At the HSE06 level, Sr_Zr-Nb_Zr in m-zirconium oxide (charge 0, spin 1/2, about C1 symmetry, nucleus: Zr with 7 O at 1.98 to 2.49 Å, 2.1 Å from the atom with the most spin) (remark: this charge is never the stable one; the isotropic part is numerically unsure by about 3 MHz; the isotropic part lacks core polarization) shows a ⁹¹Zr isotropic hyperfine coupling constant of 15.2 MHz. At the PBEsol on HSE06 geometries level, F on O's site next to F on O's site in HfZrO4 (Pc) (polar orthorhombic phase, Hf and Zr in alternate (001) planes, charge +1, spin 1/2, on the O site with 1 Hf and 2 Zr at a mean 2.11 Å and the O site with 2 Hf and 1 Zr at a mean 2.11 Å, about C1 symmetry, nucleus: Zr with 5 O at 2.13 to 2.22 Å and 2 F at 2.18 to 2.33 Å, with the most spin) (remark: hardly checked against measurements for such a metal; this charge is never the stable one; much of the isotropic part may be the PAW potential's error; the isotropic part is numerically unsure by about 3 MHz; the orbital term is left out, and may be large; the isotropic part lacks core polarization) shows a ⁹¹Zr isotropic hyperfine coupling constant of 52.3 MHz.